| Compound | System | Theory | Remark | Activation barrier relative to the adsorbed reactant [eV] |
|---|---|---|---|---|
| reaction cyclo[C(CH(CH3)2)CHCH2C(CH3)CHCH]* → cymene* + H* on Ru(10-15) | cymene: p-cymene | rev-vdW-DF2 | this method missed its lab check | 0.49 |